r2SCAN+rVV10 run on (101) surface of α-cristobalite SiO2 with 4.9 Q³ silanols/nm², loss peak (mostly the antisymmetric deformation of CH3 bonded to Si) in the infrared difference spectrum (after less before, reacting groups only, field normal to the surface, 20 cm-1 line width) of the step O-SiMe3* + MgCp2 → O-Mg(C5H5)* + Si(C5H5)Me3 (earlier: SiMe3(NMe2) binds at O-H and loses NMe2 as HNMe2), 1.6 nm² supercell (remark: not checked against measurements; the product may have lower forms) finished: infrared intensity lost (per cell, as that of one line of the same height) = 6.9 km/mol